DFT-r2SCAN run on nickel silicide (NiSi) (Pnma), V_Ni–F complex (remark: not checked against measurements) finished: log10 of the vacancy concentration per host atom required to trap 50% of the F at 100 °C = -25.5, log10 of the vacancy concentration per host atom required to trap 50% of the F at 400 °C = -14.2, log10 of the vacancy concentration per host atom required to trap 50% of the F at 800 °C = -9.0
PBEsol on rescaled r2SCAN geometries run on TaC (Fm-3m), F trapped at a vacancy of Ta (remark: not checked against measurements) finished: log10 of the vacancy concentration per host atom required to trap 50% of the F at 100 °C = -48.3, log10 of the vacancy concentration per host atom required to trap 50% of the F at 400 °C = -27.1, log10 of the vacancy concentration per host atom required to trap 50% of the F at 800 °C = -17.2
RPBE on rescaled r2SCAN geometries run on NbAl3 (I4/mmm), F trapped at a vacancy of Al, the lowest of the inequivalent Al sites (remark: not checked against measurements) finished: log10 of the vacancy concentration per host atom required to trap 50% of the F at 100 °C = -20.5, log10 of the vacancy concentration per host atom required to trap 50% of the F at 400 °C = -11.7, log10 of the vacancy concentration per host atom required to trap 50% of the F at 800 °C = -7.6